Simulation summary

crystal  space group  system  functional  remark  result
gas-phase reaction [ZnHMe]2 → 2 ZnHMe  -  -  CCSD(T)//PBE0-D3(BJ)  not checked against measurements  ΔH_diss at 298 K 43.2 kJ mol⁻¹
CH3NCH adsorbed on Si-terminated IrSi(011) (axes b < a < c)  -  -  optB88-vdW//rev-vdW-DF2  the same calculation in rev-vdW-DF2 missed its lab check  formation energy taking CH4(g), NH3(g) and H2(g) as reference states 1.47 eV
tetragonal NbAs  I4_1md, No. 109  free-standing 0.68 nm thick (112) film, 6 atomic planes, top and bottom surfaces differ, upper one terminated by Nb  PBEsol on rescaled r2SCAN geometries  functionals differ widely on its moments  density of states at the Fermi level 1.08 states/(eV atom)
Sr-doped, O-deficient tetragonal Hf0.5Zr0.5O2 (P42/nmc) with Sr on 3.12% of cation sites and compensating vacancies on 1.56% of O sites  -  in-plane cell vectors of the polar phase's (111) plane scaled by +2% biaxial strain, own orientation of lowest energy, one special quasi-random Zr16Hf15SrO63 cell  LDA  not checked against measurements; the tetragonal cell is distorted, and is tetragonal only on average  computed bandgap (counting any defect levels) 4.02 eV
hydroxylated monoclinic ZrO2(001), with 7.5 bridging OH per nm²  -  reaction O-H* + AlMe2(OiPr) → O-AlMe(OiPr)* + CH4 (first ligand exchange), 1.07 nm² cell  rev-vdW-DF2//r2SCAN+rVV10  r2SCAN+rVV10 missed its lab check on barriers  Ea from the adsorbed state 0.64 eV; transition-state energy relative to the separated reactants -1.67 eV; Ea,rev (from adsorbed products) 0.96 eV
layered Ruddlesden-Popper perovskite Sr2TiO4  -  (001) film clamped to the lattice of LaNiO3, space group I4/mmm, the ideal Ruddlesden-Popper cell's axes a ≤ b, single domain at 0 K and fixed strain  PBEsol  the same calculation in r2SCAN+rVV10 missed its lab check  secant permittivity along the film normal between ±1 MV/cm 23.2; out-of-plane induced polarization at 1 MV/cm 1.96 μC/cm2; out-of-plane energy storage density at 1 MV/cm 0.98 J/cm³
a-In–Ga–Zn–O with cation ratio In:Ga:Zn = 5:1:6  -  Zn atom (bonded to 4 O; 3.70 Å from the defect) at an O vacancy (charge +2; the missing O was bonded to 2 In and 2 Zn; nearest metals Zn at 2.0 Å, Zn at 2.4 Å, In at 2.4 Å, In at 2.7 Å and Zn at 3.0 Å)  HSE06 on r2SCAN geometries  such values missed their lab check; a learned potential made the glass  zinc-67 quadrupolar coupling C_Q 21.9 MHz
adsorbate-free Pt(111)  -  one impact of a neutral 6.8 eV Xe atom, incidence angle 30° from the surface normal, impact parameters 0.83 and 1.94 Å to two top-layer Pt atoms, slab at 0 K, depth measured from the topmost host atom, positive inward  r2SCAN molecular dynamics  one trajectory, not a mean  depth of the projectile at t = 126.4 fs -1.81 angstrom; depth of the projectile at t = 162.4 fs -2.21 angstrom; depth of the projectile at t = 198.4 fs -2.72 angstrom; depth of the projectile at t = 234.4 fs -3.24 angstrom; depth of the projectile at t = 270.4 fs -3.76 angstrom; depth of the projectile at t = 306.4 fs -4.26 angstrom